When Sc6ZrTiO2 (Cm) is calculated with PBEsol, the density of states N(E) averaged over approximately EF ± 0.2 eV is 1.159 states/eV per atom, the GH is 50.29 GPa, the Young's modulus E in the Hill approximation is 127.6 GPa, the Poisson's ratio from the Hill-averaged bulk and shear moduli is 0.269, the polycrystalline P-wave velocity is 6.239 km s⁻¹ and the speed of sound (shear waves, polycrystal) is 3.510 km s⁻¹.